[HSE06, as a correction to r2SCAN+rVV10] Pb4O3Br2 (Ccce), (111) surface plane, against: water (remark: about 0.4 eV less on a face of like energy): ionisation energy by HSE06 = 5.51 eV, electron affinity by HSE06 = 3.28 eV